Simulation summary

Nb$_{2}$Ti$_{3}$B$_{6}$ (Cmmm) was studied in r2SCAN, where its resistivity times mean free path along worst axis equals 27.2 ×10⁻¹⁶ Ω m².
Within r2SCAN, InNiNb$_{4}$C$_{2}$ (P$\bar{6}$m2) is found to have an interband ε2 (3 eV) of 21 and an interband ε2 (5 eV) of 13.
Sn$_{2}$PtRhSr (P4/nmm) was studied in r2SCAN, where its electrons per atom (filled shells, Sn 5p) equals 2.9 and its band centre from the Fermi level (filled shells, Sn 5p) equals -3.21 eV.
HgK$_{2}$Rb$_{2}$P$_{2}$ (R$\bar{3}$m) was studied in r2SCAN+rVV10, where its volume equals 37 Å³/atom.